Calculated properties

With RPBE, we obtain for Cu_Co at the Si-terminated CoSi2(111)/Ru(0001) coincidence interface (areal solute density 1/0.86 nm⁻², commensurate 7:13 surface cells, θ = 5.2°, ε(Ru) = 2%, 2%) (remark: the same calculation in r2SCAN missed its lab check; an idealized interface, with no sites tried inside the Ru; the conductor would break within itself first) a Rice-Wang change in the work of separation per solute atom (negative if embrittling) (solute on the CoSi2 fracture surface) of -0.24 eV.
With r²SCAN, we obtain for P on the Al site at the coincidence interface between RuAl(110) and O-terminated α-quartz SiO2(0001) (one solute atom per 1.26 nm², with SiO2 strained 1.1% and -1% to fit a 10:6 surface-cell match at 0° rotation) (remark: this method missed its lab check; an idealized interface, with no sites tried inside the SiO2; the partner has distorted; may not be fully relaxed; the host has moments that may be an artifact; the interface was relaxed in a higher electronic state; the conductor would break within itself first; the fracture surfaces are metastable; the bare oxygen-rich face may have a lower form) a Rice-Wang change in the work of separation per solute atom (negative if embrittling) (solute on the RuAl fracture surface) of -0.16 eV and a change in the work of separation per area (solute on the RuAl fracture surface) of -0.02 J/m².
Calculations on interfacial Mn at coincident Mo(110)/Ru(0001) (areal solute density 1/1.05 nm⁻², commensurate 15:16 surface cells, θ = 24.7°, ε(Ru) = 3%, 0.9%) with GGA-PBEsol (remark: the same calculation in r2SCAN missed its lab check; an idealized interface, with no sites tried inside the Ru) yield a Rice-Wang change in the work of separation per solute atom (negative if embrittling) (solute on the Mo fracture surface) of -0.02 eV.
Calculations on Sc solute at the bcc Mo Σ5 (001) twist grain boundary (area per solute atom of 0.99 nm²) with RPBE (remark: only its sign in r2SCAN was checked against measurements) yield a Rice-Wang change in the work of separation per solute atom (negative if embrittling) (solute left where the cleavage finds it) of -0.95 eV.
With RPBE, we obtain for Sn_Cu at the θ-CuAl2(001)/TiN(001) CSL interface with Al termination of the θ-CuAl2 (one solute atom per 0.72 nm², with TiN strained 0.3% and 0.3% to fit a 1:4 surface-cell match at 0° rotation) (remark: the same calculation in r2SCAN missed its lab check; an idealized interface, with no sites tried inside the TiN) a Rice-Wang change in the work of separation per solute atom (negative if embrittling) (solute on the CuAl2 fracture surface) of -1.27 eV.
With r²SCAN, we obtain for Ti at the Rh(111)/N-terminated wurtzite AlN(000-1) coincidence interface (one solute atom per 0.75 nm², with AlN strained -0.1% and -0.1% to fit a 4:3 surface-cell match at 30° rotation) (remark: this method missed its lab check; an idealized interface, with no sites tried inside the AlN; includes a transfer of charge that parted faces wouldn't have) a Rice-Wang change in the work of separation per solute atom (negative if embrittling) (solute on the AlN fracture surface) of -1.79 eV and a change in the work of separation per area (solute on the AlN fracture surface) of -0.38 J/m².
With RPBE+D4, we obtain for Mg substituting for Cu at the coincidence interface of Al-terminated θ-CuAl2(001) with two sheets of graphene (one solute atom per 1.08 nm², matched at 3:20 surface cells, rotated by 15°, graphene strained by 3.5% and -0.4%) (remark: the same calculation in r2SCAN missed its lab check; an idealized interface, with no sites tried inside the graphene; its dispersion energy is unsure; its electronic state is unsure; a lower, rearranged form isn't counted; may depend strongly on the coverage; a lower, rearranged form on a fracture surface isn't counted) a Rice-Wang change in the work of separation per solute atom (negative if embrittling) (solute on the graphene fracture surface) of 0.70 eV.
Calculations on ruthenium on Al sites in the NiAl(110) / Si-terminated 3C-SiC(111) coincidence interface (one solute atom per 1.16 nm², with SiC strained 1.4% and -0.6% to fit a 10:14 surface-cell match at 10.9° rotation) with RPBE (remark: the same calculation in r2SCAN missed its lab check; an idealized interface, with no sites tried inside the SiC; includes a transfer of charge that parted faces wouldn't have) yield a Rice-Wang change in the work of separation per solute atom (negative if embrittling) (solute on the SiC fracture surface) of 0.87 eV.
Calculations on Co at the coincidence-site interface joining Ir(111) to TiN(001) (one solute atom per 1.02 nm², with TiN strained 3.6% and 0.3% to fit a 16:11 surface-cell match at 4.3° rotation) with r²SCAN (remark: this method missed its lab check; an idealized interface, with no sites tried inside the TiN) yield a Rice-Wang change in the work of separation per solute atom (negative if embrittling) (solute on the Ir fracture surface) of -0.11 eV and a change in the work of separation per area (solute on the Ir fracture surface) of -0.02 J/m².
With RPBE, we obtain for interfacial Rh at coincident Mo(001)/TiN(001) (one solute atom per 0.79 nm², with TiN strained -0.7% and -0.7% to fit a 8:9 surface-cell match at 45° rotation) (remark: the same calculation in r2SCAN missed its lab check; an idealized interface, with no sites tried inside the TiN) a Rice-Wang change in the work of separation per solute atom (negative if embrittling) (solute on the Mo fracture surface) of 0.81 eV.
Calculations on Sn segregant at the coincidence interface between Rh(111) and β-Si3N4(0001) (one solute atom per 1.56 nm², with Si3N4 strained 2% and 2% to fit a 25:3 surface-cell match at 30° rotation) with RPBE (remark: the same calculation in r2SCAN missed its lab check; an idealized interface, with no sites tried inside the Si3N4; the fracture surfaces are metastable; includes a transfer of charge that parted faces wouldn't have) yield a Rice-Wang change in the work of separation per solute atom (negative if embrittling) (solute on the Si3N4 fracture surface) of 0.75 eV.
With RPBE, we obtain for Ti substituting for Sc at the coincidence interface of Al3Sc(111) with Ti(0001) (one solute atom per 0.87 nm², matched at 1:4 surface cells, rotated by 0°, Ti strained by -1.6% and -1.6%) (remark: the same calculation in r2SCAN missed its lab check; an idealized interface, with no sites tried inside the Ti; the conductor would break within itself first) a Rice-Wang change in the work of separation per solute atom (negative if embrittling) (solute on the Al3Sc fracture surface) of 0.12 eV.